Computed values

| crystal | symmetry | case | theory | result |
|---|---|---|---|---|
| rhombohedral BaBiO₃ | No. 148 | Pd substitutional on Bi (site 2 of 2), site fraction 1/8 | r2SCAN | lattice parameter along the a axis 6.108 Å; c lattice constant 14.88 Å; mean distance between the dopant and its 6 nearest neighbours 2.083 Å; volume change per atom -3.330 % |
| PbZrO₃ | No. 55 | Sb substitutional on Pb (8-fold site), site fraction 1/8 | LDA | calculated maximum bandgap in the neighbourhood of the Fermi energy 2.020 eV; calculated energy gap between occupied and unoccupied states 0.000 eV |